Computed values

| Crystal | Space group | Functional | Volume-normalised absorption cross-section of a small spherical particle in water over 400–700 nm [μm²/μm³] | Volume-normalised absorption cross-section of a small spherical particle in water over 700–1350 nm [μm²/μm³] |
|---|---|---|---|---|
| Mg2CuGa | P21/m | r²SCAN | 10 | 3.8 |
| orthorhombic ZnCu2Zr3 | Cmmm | r²SCAN | 17 | 5.9 |
| rhombohedral AuPtPd2 | R-3m | r²SCAN | 15 | 3.2 |
| MgZr3Ti2 | P4/mmm | r²SCAN | 15 | 3.9 |
| hexagonal AuHf2C | P63/mmc | r²SCAN | 18 | 6.6 |
| NdTl | Pm-3m | r²SCAN | 17 | 3.7 |
| L10 PtV | - | r²SCAN | 8.8 | 3.7 |
| La2RhZn6 | P-3m1 | r²SCAN | 17 | 4.4 |
| CsCl-type neptunium arsenide | - | r²SCAN | 15 | 8.2 |
| tetragonal Ga4Pd3Sr | P4/mmm | r²SCAN | 26 | 3.4 |
| WP2 | Cmc21 | r²SCAN | 7.4 | 2.5 |
| tetragonal ReMo4V5 | P4/mmm | r²SCAN | 10 | 4.0 |
| BaMgGa4 | P6/mmm | r²SCAN | 12 | 4.9 |
| cubic Ti2CoS4 | Fd-3m | r²SCAN | 14 | 6.9 |
| Y5IrZn4 | P4/mmm | r²SCAN | 18 | 7.5 |
| trigonal Zn7Au2Pd | P3m1 | r²SCAN | 17 | 1.4 |
| orthorhombic Pd5Ba2Si4 | Cmce | r²SCAN | 22 | 7.2 |
| rhombohedral Ga4Pt2RhLa | R-3m | r²SCAN | 18 | 5.4 |
| tetragonal SnAuAg2Te4 | I-42m | r2SCAN+rVV10 | 12 | 11 |
| LaTiAsO2 | Cmcm | r²SCAN | 7.8 | 3.9 |
| orthorhombic Ag3PdBa4 | Pmm2 | r²SCAN | 30 | 9.2 |
| cubic GaZnAuAg | F-43m | r²SCAN | 11 | 3.1 |
| Y6Cu5Au | Cmmm | r²SCAN | 31 | 6.1 |
| monoclinic Hf5Sb | C2/m | r²SCAN | 13 | 4.8 |
| Fr2K(CO3)2 | C2/m | r²SCAN | 1.9 | 3.4 |
| tetragonal GaIn6Ca | P4/mmm | r²SCAN | 6.4 | 1.5 |
| Sc5TiN6 | C2/m | r²SCAN | 6.2 | 20 |
| LaRhGa2 | P21/m | r²SCAN | 15 | 5.8 |
| tetragonal CrCo2Ge | P4/mmm | r²SCAN | 8.2 | 5.3 |
| rhombohedral Y2AsS | R-3m | r²SCAN | 8.8 | 30 |
| cubic AlPtMgLi | F-43m | r²SCAN | 46 | 1.6 |
| orthorhombic In2PtSc3 | Cmmm | r²SCAN | 16 | 5.5 |